PBEsol predicts that sphalerite zinc selenide has a distance between Zn and its 4 nearest Se neighbours of 2.44 angstrom and a Zn–Se bond-stretching force constant (4 nearest Se neighbours) of 4.1 eV/Å².